Calculated properties

Calculations on the aqueous cleavage of the Ta-O bond of TaO(OH)2-OTaO(OH)2 (a cluster model of Ta2O5) by water (helped by NH3) (3 further explicit waters, etchant at 1 mol/L, hydrolysis) with B3LYP-D4/C-PCM (remark: this method missed its lab check; rough, as its top isn't a saddle; the metal has fewer neighbors than in many solids, so may react far more easily than its film; the metal may hold too few waters; ωB97M-V's barriers on metals are below measured ones; forms with a further bridge, which can be much lower, were left out) yield a ΔG(lower → upper point) at T = 25 °C using the barrier-determining pair from ωB97M-V of 60.0 kJ/mol.
Calculations on Si-Br bond cleavage in Si(SiH₃)₃-Br (cluster model of halogen-etched Si) by aqueous OH⁻ (no further explicit waters, etchant at 1 mol/L, direct path with no adduct) with B3LYP-D4/C-PCM (remark: this method missed its lab check; rough, as its top isn't a saddle; with so few waters the barrier may be far off) yield a ΔG(lower → upper point) at T = 25 °C using the barrier-determining pair from ωB97M-V of 20.5 kJ/mol.